Computed values

Formula & Symmetry & Case & Method & Remark & Result \\
\hline
surface-bound CH2CCHC on aluminum-terminated θ-CuAl2(001) & - & - & rev-vdW-DF2 & this method missed its lab check; the surface itself rearranges & formation energy w.r.t. CH4(g) + H2(g) 4.85 eV \\
amorphous InGaZnO4 of low density (4.75 g/cm³) & - & mean spectrum of 32 random O atoms, defect-free, 1 eV broadening, energy scale calibrated to ZnO's measured peak & r²SCAN with half a core hole & such values missed their lab check; a learned potential made the glass & oxygen K-edge XAS onset (0.25 Mb cross-section threshold) 531.73 eV; absorption-weighted mean photon energy ⟨E⟩ at the O K edge from 528 to 548 eV 538.82 eV; photon energy hν of the single maximum in the O K-edge photoabsorption cross-section 536.7 eV \\
bare (100)-oriented TiN surface & - & ordered monolayer of the carboxylic acid C7H6O2 (R-COOH → RCOO* + ½ H2, R = phenyl), packing density 4.48 molecules/nm², 2 per supercell & optB88-vdW on rev-vdW-DF2 geometries & not checked against measurements & energy change per molecule on reaction of the gas with the uncoated surface (negative if energy is released) -2.90 eV \\
aqueous-phase Si–C bond cleavage by H2O in a SiF3-CH3 cluster model of low-k organosilicate glass & - & 1 further explicit water, in pure water, associative path & DLPNO-CCSD(T)/CBS//B3LYP-D4 plus ωB97M-V/SMD solvation & this method missed its lab check; the change with temperature is unreliable; a lower path may exist & decadic logarithm of the Eyring–Polanyi rate per bond in s⁻¹ at 80 °C in neat water -17.7; decadic logarithm of the Eyring–Polanyi rate per bond in s⁻¹ at 160 °C in neat water -13.5 \\
a free-standing (112) film of 8 cation layers cut from tetragonal (P42/nmc) Hf0.5Zr0.5O2 & - & indexed on a 3.6 × 3.6 × 5.2 Å cell, Hf and Zr in alternate planes, with 5 H2O taken up on each face per 37 Å² cell & r²SCAN+rVV10 & not checked against measurements; the film left that phase as it relaxed, and what it became depends on the search & mean Bader charge of the cations in cation layer 1, counted inward from the surface and averaged over the two faces 2.70 e; mean Bader charge of the cations in cation layer 2, counted inward from the surface and averaged over the two faces 2.67 e; mean Bader charge of the cations in cation layer 3, counted inward from the surface and averaged over the two faces 2.67 e; mean Bader charge of the cations in cation layer 4, counted inward from the surface and averaged over the two faces 2.67 e \\
anatase TiO2 & I41/amd & B on Ti's site & DD-RSH-CAM & this charge state isn't settled & shortest B–O bond length, q = +3 1.41 Å; B off-site displacement, q = +3 0.99 Å; shortest B–O bond length, q = +2 1.37 Å; B off-site displacement, q = +2 1.13 Å; shortest B–O bond length, q = -1 1.37 Å; B off-site displacement, q = -1 1.15 Å \\
Ru & #194 & isolated 0.85 nm thick (0001) slab, d = 4 ML, current parallel to [11-20], T = 300 K & PBEsol + non-self-consistent spin-orbit coupling on rescaled r²SCAN geometries & not checked against measurements & ballistic conductance per unit width at E − EF = -0.2 eV 19.8 G₀/nm; ballistic conductance per unit width at E − EF = -0.1 eV 19.6 G₀/nm; ballistic conductance per unit width at E − EF = +0.1 eV 19.9 G₀/nm; ballistic conductance per unit width at E − EF = +0.2 eV 17.6 G₀/nm \\
gaseous CuCp(py) & - & name: (cyclopentadienyl)(pyridine)copper & PBE0-D3(BJ)//ωB97X-D3(BJ) & not checked against measurements & vertical EA 0.19 eV; adiabatic electron affinity 0.60 eV; anion vertical detachment energy 0.79 eV \\